Within r2SCAN+U, AlCrSbO₆ (C2/m) (remark: the magnetic order is undecided) is found to have a largest atomic moment of 2.00 μB, a magnetisation of 0.26 T, a size of the spin polarisation at Fermi level of 100 % and a lead of parallel spins over the best other order of 0.0 meV per magnetic atom.